{"compound": "rubidium vanadium tungsten bromide RbVWBr₆", "space_group": "P3m1", "method": "DFT-r2SCAN", "computed band gap E_g [eV]": 1.79}
{"compound": "lithium barium antimonide Li₄Ba₃Sb₄", "space_group": "Immm", "method": "DFT-HSE06", "computed band gap E_g [eV]": 0.06}